First-principles data

Formula  Symmetry  Functional  Result
Zr2Ru5InB2  P4/mbm  r2SCAN  electron occupation of the 4d subshell per zirconium atom 2.8; band center ε_4d − E_F of occupied Zr states -2.49 eV; electron occupation of the 4d subshell per ruthenium atom 7.3; band center ε_4d − E_F of occupied Ru states -2.40 eV; electron occupation of the 5s subshell per indium atom 1.0; band center ε_5s − E_F of occupied In states -6.46 eV
FrLiCmO3  No. 63  r2SCAN  volume 18 A^3/atom
Sr2Pt4CuAs3  No. 115  r2SCAN  absorption cross section per unit volume of a small sphere in water from 400 to 700 nm 20 μm²/μm³; absorption cross section per unit volume of a small sphere in water from 700 to 1350 nm 8.6 μm²/μm³
YRhIrIn  No. 216  r2SCAN  Drude plasma frequency 3.06 eV; rms band velocity at the Fermi level 4.92 ×10⁵ m/s; product of resistivity and mean free path 30.7 ×10⁻¹⁶ Ω m²